Calculated properties

Within MS-PBEl, Al<sub>2</sub>Hf<sub>4</sub>CN (P-3m1, trigonal) is found to have a calculated band gap of 0.00 eV.
Within HSE12s+SOC, TaHf<sub>2</sub>CN<sub>2</sub> (I4mm, tetragonal) is found to have a calculated band gap of 0.00 eV.